SevenNet-0 (machine-learned potential) gives orthorhombic Zr₃GeO [Cmcm] a lowest zone-centre optic mode frequency (negative when imaginary) of 70.57 1/cm.